Calculated properties

At the rev-vdW-DF2 level, Sn$_{2}$Si$_{3}$C$_{4}$Ge in R3m, No. 160 (pressure: 4.5 GPa) shows a DOS near E$_{F}$ (about ±0.2 eV) of 0.200 states/eV per atom.
According to DFT (PBEsol), intermetallic TaMo$_{3}$ in Pm$\bar{3}$n, No. 223 has a DOS near E$_{F}$ (about ±0.2 eV) of 0.772 states/eV per atom.
At the r2SCAN meta-GGA level, YIn2N3 in C2/c (-3% biaxial strain in the (001) plane) shows an effective mass of electrons of 0.17 mₑ.
At the CHGNet 0.3.0 (machine-learned potential) level, CsCl-type FeAl (+2.4% (001) biaxial strain) shows a frequency of the lowest Γ-point optical mode (negative values denote imaginary frequencies) of 230.9 cm⁻¹.
According to PET-OMat-S (machine-learned potential), intermetallic NiCu$_{2}$Al$_{3}$ in P4/mmm, No. 123 has a Voigt–Reuss–Hill shear modulus of 41.34 GPa, a Hill-averaged Young's modulus of 112.3 GPa, a C$_{11}$ of 148.1 GPa, a C$_{12}$ of 124.9 GPa, a C$_{13}$ of 123.1 GPa and a C$_{33}$ of 152.2 GPa.
At the revTPSS level, intermetallic PtNi$_{3}$ in P2/m, No. 10 shows a theoretical electronic band gap of 0.0 eV.
At the r2SCAN meta-GGA level, Fe6GeSi in P4/mmm (-1% biaxial strain in the (001) plane) shows a DOS near E$_{F}$ (about ±0.2 eV) of 0.456 states/eV per atom, a spin polarisation of the electronic states near the Fermi level of 0.52 % and a largest on-site spin moment of 2.641 Bohr magnetons.
At the DFT (PBE) level, orthorhombic PbHfO$_{3}$ in Pbam, No. 55 (+0.5% [010] uniaxial strain) shows a longest Hf–neighbour distance in the first coordination sphere of 2.179 Å and an avg. transverse strain ε$_{T}$ of -0.150 %.